DFT results

compound  space group  theory  density of electronic states g(E) within roughly 0.2 eV on either side of the Fermi level [states/eV per atom]
Sc3RuPt2  P-3m1  optB86b-vdW  0.609